Within r2SCAN+rVV10, the reaction H2Se(g) → SeH* + H* (dissociative adsorption; SeH goes to the Si adatom and H to the Si rest atom) at an adatom and the nearest rest atom (bare Si and bare Si) on unpassivated Si(111)-2×2 surface with silicon adatoms (surface cell area 1.54 nm²) is found to have a length of the new Se-Si bond in the product of 2.30 Å and a length of the new H-Si bond in the product of 1.49 Å.